First-principles data

r2SCAN+U run on NaTl₂CeBr₆ in P2₁/c finished: distance between the nearest cerium and bromine atoms = 2.91 Å, distance between the nearest sodium and bromine atoms = 2.94 Å, distance between the nearest thallium and bromine atoms = 3.30 Å
DFT-r2SCAN run on Ag₂AsS₃ in Imm2 finished: avg. Im ε_inter for λ from 800 to 2500 nm = 3.9
r2SCAN+rVV10 run on AuTaTe₅ in Cmcm finished: formation enthalpy = -0.24 eV atom⁻¹
DFT-r2SCAN run on Cu₆GaSn in Pmm2 finished: hyperbolic spectral bandwidth Δ(ħω) = 0.00 eV, avg. Im ε_inter for λ from 800 to 2500 nm = 16